Computed values

When amorphous Hf69Si25Al6 oxynitride with 22% N is calculated with r2SCAN with HSE06's shift (remark: a learned potential made the glass), the calculated Tauc gap is 4.20 eV and the real part of the refractive index at 633 nm is 2.100.
When a-(ZrO₂)₀.₄₀₃(Al₂O₃)₀.₁₈₈(HfO₂)₀.₂₉₉(Ta₂O₅)₀.₁₁ is calculated with r2SCAN meta-GGA (remark: a learned potential made the glass), the dielectric constant κ (static) is 17.3.
We ran r2SCAN with HSE06's shift on a-(Al₂O₃)₀.₂₉₅(ZnO)₀.₅₆₁(B₂O₃)₀.₁₄₄ (remark: a learned potential made the glass) and found that its real part of the refractive index at 633 nm is 1.728.
When a-(HfO₂)₀.₆₇₄(SiO₂)₀.₂₇₄(Al₂O₃)₀.₀₅₃ is calculated with r2SCAN meta-GGA (remark: a learned potential made the glass), the dielectric constant κ (static) is 13.0.
We ran r2SCAN meta-GGA on amorphous Co52Fe28B20 (remark: a learned potential made the glass) and found that its material density is 7.990 g/cm^3, its mean coordination number is 12.3, its avg. bond length is 2.430 angstrom and its formation energy is 0.00529 eV atom⁻¹.
We ran r2SCAN meta-GGA on a-(B₂O₃)₀.₂₆₅(CaO)₀.₅₂₉(Al₂O₃)₀.₂₀₆ (remark: a learned potential made the glass) and found that its dielectric constant κ (static) is 8.36.
We ran r2SCAN with HSE06's shift on amorphous Sb40S36Te24 (remark: a learned potential made the glass) and found that its real part of the refractive index at 1550 nm is 3.585.
When a-Si₃₆B₂₁N₁₆H₂₇ (at.%, density 2.413 g/cm³) is calculated with r2SCAN+rVV10 (remark: a learned potential made the glass), the modulus of elasticity in tension is 139 GPa, the mean coordination number is 4.17, the avg. bond length is 1.930 angstrom, the formation energy is -0.127 eV atom⁻¹ and the pressure is 6.8 GPa.